First-principles data

NbMo2TiC2 (Pm) by r2SCAN -> average distance from the Mo site to its 3 nearest neighbors 2.106 Å